Simulation summary

We ran DFT-PBEsol on Mg on In's site in ZnInGaO4 (R3m) (ordered model, charge +1) and found that its Mg-O bond length (2 nearest O atoms) is 2.01 Å, its Mg–O stretching force constant for the 2 nearest O neighbors is 4.5 eV/Å², its distance from Mg to each of its 3rd to 4th closest O neighbors is 2.10 Å, its radial force constant per pair for the 3rd to 4th shortest Mg–O distances is 2.9 eV/Å², its Mg–O distance (5th nearest O atom) is 2.18 Å and its Mg–O stretching force constant for the 5th nearest O atom is 0.6 eV/Å².